DFT results

Within r²SCAN+rVV10, trigonal CrMnZnTe3 (P3m1) is found to have a total magnetic moment per atom of 0.1 μ_B/atom.

orthorhombic Mg2BO4H (Pnma) was studied in hybrid DFT (HSE06), where its theoretical energy band gap equals 6.5 eV.

triclinic TiHfSe3 (P-1) was studied in r²SCAN+rVV10, where its total magnetic moment per atom equals 0.0 μ_B/atom.

Within r²SCAN+rVV10, monoclinic YBeBO5H2 (P21/c) is found to have a modulus of elasticity in shear of 86 GPa and a Young's modulus of 215 GPa.